{"formula": "Cs₂KZrOCl₅", "sg": "I4mm, #107", "xc": "PBEsol", "theoretical VBM–CBM gap [eV]": 3.6}
{"formula": "NaMg₂AlSe₄", "sg": "I-42m, #121", "xc": "HSE12s", "theoretical VBM–CBM gap [eV]": 3.6}
{"formula": "YZrZnCd", "sg": "I4/mmm, #139", "xc": "HSE06", "theoretical VBM–CBM gap [eV]": 0.0}
{"formula": "Ba₂HfZrO₆", "sg": "P4/mmm, #123", "case": "-2.4% biaxial strain in the (001) plane", "xc": "HSE06", "theoretical VBM–CBM gap [eV]": 4.8}